DFT results

Within PET-OMat-S (machine-learned potential), a 2D sheet of Pt₆TeSe₁₀S is found to have a mixing energy relative to isostructural Pt₃Se₅S and Pt₃TeSe₅ sheets of -0.629 meV per atom.